Within RPBE on r2SCAN geometries, substitutional Mg on the Al site (Mg$_\text{Al}$) in Al$_3$Ni$_2$ [P-3m1] (energetically preferred site among the inequivalent ones) (remark: not checked against measurements) is found to have a solution energy (against bulk Mg and bulk Al) of 1.00 eV.
A Cl interstitial defect (Cl$_\text{i}$) in Mo$_3$Si [Pm-3n] (energetically most favorable site, Cl supplied by HCl precursor, H$_2$ given off) was studied in RPBE on rescaled r2SCAN geometries (remark: not checked against measurements), where its solution energy (without zero-point energy) equals 8.45 eV and its solution energy (with zero-point energy from r2SCAN) equals 8.48 eV.
Pt on N's site in Nb4N3 [I4/mmm] (the lowest of the inequivalent sites, rich limits set by the pure elements or spontaneous vacancies, ignoring other compounds) was studied in optB86b-vdW on r2SCAN geometries (remark: not checked against measurements), where its solution energy (Nb-rich, Pt from bulk Pt) equals 3.94 eV and its solution energy (N-rich, Pt from bulk Pt) equals 6.62 eV.
Within PBEsol on r2SCAN geometries, an extra Ti atom in fluorosilicate glass (SiOF) with 7% F (charge +2, Fermi level at mid-gap, mean over cells' lowest sites) (remark: not checked against measurements; the glass is a bond-switching model) is found to have a solution energy (against bulk Ti) of 2.23 eV and a solution energy (against a free Ti atom) of -3.59 eV.
Substitutional La on the Ta site (La$_\text{Ta}$) in NTa$_2$ [P-31m] was studied in RPBE on r2SCAN geometries (remark: not checked against measurements), where its solution energy (against bulk La and bulk Ta) equals 2.85 eV.
Substitutional Re on the Ti site (Re$_\text{Ti}$) in NTi [Fm-3m] was studied in optB86b-vdW on r2SCAN geometries (remark: not checked against measurements), where its solution energy (against bulk Re and bulk Ti) equals 4.63 eV.
Substitutional Ge on the Zr site (Ge$_\text{Zr}$) in CZr [Fm-3m] was studied in PBEsol on r2SCAN geometries (remark: not checked against measurements), where its solution energy (against bulk Ge and bulk Zr) equals 6.50 eV.
Within r2SCAN+rVV10 on rescaled r2SCAN geometries, a Br interstitial defect (Br$_\text{i}$) in Pd [Fm-3m] (ground-state configuration, Br adjacent to 6 Pd, Br$_2$ gas as the Br reservoir) (remark: not checked against measurements; run without spin, though r2SCAN would give the crystal moments; the small cell strains the interstitial, raising its energy) is found to have a solution energy (without zero-point energy) of 3.90 eV and a solution energy (with zero-point energy from r2SCAN) of 3.93 eV.
Within r²SCAN, a Sn interstitial defect (Sn$_\text{i}$) in N$_5$Ta$_4$ [I4/m] (remark: not checked against measurements) is found to have a solution energy (against bulk Sn) of 5.37 eV.
Within RPBE on r2SCAN geometries, Ta on W's site in WC [P-6m2] (rich limits set by the pure elements or spontaneous vacancies, ignoring other compounds) (remark: not checked against measurements) is found to have a solution energy (W-rich, Ta from bulk Ta) of -0.14 eV and a solution energy (C-rich, Ta from bulk Ta) of -0.54 eV.
One Xe atom in silicon (amorphous, hydrogenated, 10 at.% H, cell formula H$_{12}$Si$_{108}$) (min.-energy site, 1 cell, d(center–nearest atom) = 2.13 Å in pristine glass, min. contact d(Xe···H) = 2.62 Å) was studied in rev-vdW-DF2 on r2SCAN+rVV10 geometries (remark: not checked against measurements; a learned potential made the glass), where its solution energy (from the free gas, negative if bound) equals 0.56 eV.
Substitutional Ru on the Si site (Ru$_\text{Si}$) in NbSi$_2$ [P6$_2$22] (chemical potentials bounded by the elemental phases or spontaneous vacancy formation, competing compounds not considered) was studied in RPBE on r2SCAN geometries (remark: not checked against measurements), where its solution energy (Nb-rich, Ru from bulk Ru) equals 0.96 eV and its solution energy (Si-rich, Ru from bulk Ru) equals 1.75 eV.
Substitutional Ge on the Ir site (Ge$_\text{Ir}$) in IrSi [Pnma] (chemical potentials bounded by the elemental phases or spontaneous vacancy formation, competing compounds not considered) was studied in PBEsol on r2SCAN geometries (remark: not checked against measurements), where its solution energy (Ir-rich, Ge from bulk Ge) equals 2.11 eV and its solution energy (Si-rich, Ge from bulk Ge) equals 0.66 eV.
amorphous Na$_2$Si$_2$O$_5$ with one added Rh atom (q = +1, midgap Fermi level, mean over the most stable site in each supercell) was studied in HSE06 on r2SCAN geometries (remark: not checked against measurements; a learned potential made the glass), where its solution energy (against a free Rh atom) equals -2.83 eV.
amorphous Si$_4$O$_5$N$_2$ with one added Ti atom (net charge 0, mean of per-cell minimum-energy sites) was studied in r²SCAN (remark: not checked against measurements; a learned potential made the glass), where its solution energy (against bulk Ti) equals 0.26 eV and its solution energy (against a free Ti atom) equals -4.39 eV.
Substitutional Fe on the Ru site (Fe$_\text{Ru}$) in RuTi [Pm-3m] was studied in RPBE on r2SCAN geometries (remark: not checked against measurements), where its solution energy (against bulk Fe and bulk Ru) equals 0.82 eV.